Computed values

interstitial O in amorphous In-Zn-O with an In/Zn atomic ratio of 5/1, at a site where it rests at charge 0 as a peroxide ion, with O bonded to Zn at 2.05 Å, In at 2.30 Å, In at 2.37 Å, and O bonded to In at 2.12 Å, In at 2.23 Å, In at 2.39 Å, Fermi level at the conduction band minimum, against ½O2 / DD-PBE0 (remark: a learned potential made the glass; not checked against measurements, and a related check on crystals missed; one site in one model) / energy required to form the defect in charge state 0 1.13 eV / energy required to form the defect in charge state -2 -0.49 eV
surface-bound AlHBr2 on aluminum-terminated Al3Ta(110) / detailed balance with unit sticking on RPBE//rev-vdW-DF2 (remark: the same calculation in rev-vdW-DF2 missed its lab check on binding energies) / log10 of the rate constant for desorption in s⁻¹ at 200 °C 1.0 / log10 of the rate constant for desorption in s⁻¹ at 300 °C 3.8 / log10 of the rate constant for desorption in s⁻¹ at 400 °C 5.7
clean MgO(100) slab, surface Mg atom (bonded to 5 O, and to N of the adsorbate; level with the adsorbate-free surface's top heavy atom) beside reacted trisilylamine (rearranged), adsorbed at an areal density of 0.71/nm² / PBEsol ΔSCF on r2SCAN+rVV10 geometries (remark: its lab check passed, but had no case like this; its calibration, in a metal, may not carry over; other products may be lower) / Mg 2p3/2 binding energy (referenced to the vacuum level of the adsorbate-free surface, calibrated to one measured line) 53.33 eV
bare Cu(111) vs. methylated amorphous SiO2 standing in for SiOCH, σ(Si-CH3) = 2.8 nm⁻², σ(OH) = 1.4 nm⁻², initial uptake of (ethylcyclopentadienyl)(pyrrolyl)ruthenium after the inhibitor (dimethylamino)trimethylsilane (100 Pa; a layer with a one-molecule gap in each cell wherever it stays, which leaves SiOCH with none), gas-phase precursor at a pressure of 10 Pa / transition-state theory on optB88-vdW//r2SCAN+rVV10 (no better than guessing on published processes) (remark: r2SCAN+rVV10 missed its lab check on sticking probabilities; first steps on ideal surfaces, not a film's selectivity; one patch of a glass that a learned potential made; the limits are for a further step that takes 1 s or no time; the slab may have a lower form; this approach missed its lab check on selectivity; uptake on Cu(111) may be too high) / lower limit of the common logarithm of the Cu(111)-to-SiOCH uptake-rate ratio at 150 °C 2.9 / lower limit of the common logarithm of the Cu(111)-to-SiOCH uptake-rate ratio at 250 °C 0.7 / lower limit of the common logarithm of the Cu(111)-to-SiOCH uptake-rate ratio at 350 °C 0.0 / maximum log10 ratio of uptake rates, Cu(111) over SiOCH, at 150 °C (upper bound) 10.0 / maximum log10 ratio of uptake rates, Cu(111) over SiOCH, at 250 °C (upper bound) 4.6 / maximum log10 ratio of uptake rates, Cu(111) over SiOCH, at 350 °C (upper bound) 3.3